Simulation summary

formula  space group  case  theory  remark  result
θ-Al2O3  C2/m  pair made of an Al vacancy and a N dopant on an O site, charge -3, spin 1/2, on the Al site with 4 O at a mean 1.77 Å and the O site with 3 Al at a mean 1.83 Å, about Cs symmetry, nucleus: Al with 6 O at 1.84 to 1.97 Å, part of the defect, 3.87 Å from the atom with the most spin  PBEsol on HSE06 geometries  -  quadrupole coupling constant CQ(²⁷Al) 5.04 MHz; atomic spin population (Voronoi partitioning) 0.000 electrons
AlN  -  Pd dopant on an Al site, charge +2, spin 1/2, about Cs symmetry, nucleus: Al with 4 N at 1.87 to 1.96 Å, 3.21 Å from the atom with the most spin, mean of 2 alike  PBEsol on HSE06 geometries  -  quadrupole coupling constant CQ(²⁷Al) 5.82 MHz; atomic spin population (Voronoi partitioning) 0.003 electrons
α-quartz GeO2  P3121  pair made of a Hf dopant on a Ge site and an Al dopant on a Ge site, charge 0, spin 1/2, about C1 symmetry, nucleus: Al with 4 O at 1.71 to 1.81 Å, part of the defect, 1.81 Å from the atom with the most spin  r2SCAN on HSE06 geometries  HSE06, which gave the structure, may spread the hole too far  quadrupole coupling constant CQ(²⁷Al) 12.8 MHz; atomic spin population (Voronoi partitioning) -0.013 electrons
ZrSiO4  I41/amd  Al on Si's site next to Al on Si's site, charge -1, spin 1/2, about Cs symmetry, nucleus: Al with 4 O at 1.70 to 1.81 Å, part of the defect, 1.81 Å from the atom with the most spin  HSE06  this charge is never the stable one; the sign means little, as η is near 1  quadrupole coupling constant CQ(²⁷Al) 13.2 MHz; electric field gradient asymmetry parameter 0.91